RbCu<sub>2</sub>Br<sub>3</sub> (Cmcm, orthorhombic), I<sub>Br</sub> (4-fold site), 1 in every 12 substituted by HSE06 => unit-cell parameter a 10.21 Å, unit-cell edge length b 13.17 Å, length of lattice vector c 5.426 Å, ΔV<sub>atom</sub>/V<sub>atom</sub> 1.367 %
CaSb (P-62m), Bi substituting for Sb (site 2 of 2), 1 in 18 by r²SCAN => unit-cell parameter a 8.407 Å, length of lattice vector c 6.425 Å, mean dopant-site bond length (CN = 8) 3.246 Å, ΔV<sub>atom</sub>/V<sub>atom</sub> 0.335 %
Li4HF3 (Pm-3m), Cl substituting for F, 1 in 12 by PBEsol => unit-cell parameter a 4.105 Å, mean dopant-site bond length (CN = 6) 2.240 Å, ΔV<sub>atom</sub>/V<sub>atom</sub> 7.733 %
GaAl<sub>2</sub>BN<sub>4</sub> (I-4, tetragonal), Zn<sub>Ga</sub>, 1 in every 5 substituted by r²SCAN => unit-cell parameter a 4.218 Å, length of lattice vector c 8.439 Å, mean dopant-site bond length (CN = 4) 1.985 Å, ΔV<sub>atom</sub>/V<sub>atom</sub> 0.187 %
ordered In<sub>0.4</sub>Al<sub>0.6</sub>P<sub>0.6</sub>Sb<sub>0.4</sub> (R3m, rhombohedral), Cd<sub>In</sub> (next to 1 P and 3 Sb), 1 in every 8 substituted by r²SCAN => unit-cell parameter a 4.145 Å, length of lattice vector c 52.02 Å, mean dopant-site bond length (CN = 4) 2.669 Å, ΔV<sub>atom</sub>/V<sub>atom</sub> -0.685 %
orthorhombic CaZrO3 (Pnma), Sr substituting for Zr, 1 in 8 by HSE06 => unit-cell parameter a 5.789 Å, unit-cell edge length b 8.166 Å, length of lattice vector c 5.626 Å, mean dopant-site bond length (CN = 6) 2.400 Å, ΔV<sub>atom</sub>/V<sub>atom</sub> 3.519 %
MgMnBi<sub>2</sub>S<sub>4</sub>Cl<sub>2</sub> (C2/m, monoclinic) by HSE06 (remark: not the ground state) => unit-cell parameter a 12.61 Å, unit-cell edge length b 3.861 Å, length of lattice vector c 9.521 Å, D<sub>calc</sub> 4.988 g/cm3, mean nearest-neighbor separation 2.560 Å, conventional unit-cell parameter β 89.84 degrees
ullmannite-type IrSbSe, Ge<sub>Sb</sub>, 1 in every 8 substituted by r²SCAN => unit-cell parameter a 6.203 Å, mean dopant-site bond length (CN = 4) 2.539 Å, ΔV<sub>atom</sub>/V<sub>atom</sub> -1.292 %
Cs<sub>3</sub>Ag<sub>2</sub>Cl<sub>3</sub>Br<sub>2</sub> (Fmmm, orthorhombic), I<sub>Cl</sub> (next to 6 Cs), 1 in every 9 substituted by r²SCAN => unit-cell parameter a 7.402 Å, unit-cell edge length b 7.433 Å, length of lattice vector c 27.52 Å, mean dopant-site bond length (CN = 6) 3.843 Å, ΔV<sub>atom</sub>/V<sub>atom</sub> 1.666 %
Zr<sub>4</sub>FeCo (I422, tetragonal), Hf<sub>Zr</sub>, 1 in every 16 substituted by r²SCAN => unit-cell parameter a 6.252 Å, length of lattice vector c 5.670 Å, mean dopant-site bond length (CN = 4) 2.688 Å, ΔV<sub>atom</sub>/V<sub>atom</sub> -0.240 %
Ta<sub>2</sub>NbFe<sub>8</sub>Ga (P3m1, trigonal) by r²SCAN (remark: doubtful) => unit-cell parameter a 4.740 Å, length of lattice vector c 7.963 Å
Pt7Cu5 (Pmm2), Co substituting for Pt (site 5 of 5), 14.3% Co by r²SCAN => unit-cell parameter a 2.715 Å, unit-cell edge length b 8.127 Å, length of lattice vector c 7.372 Å, mean dopant-site bond length (CN = 12) 2.667 Å, ΔV<sub>atom</sub>/V<sub>atom</sub> -2.109 %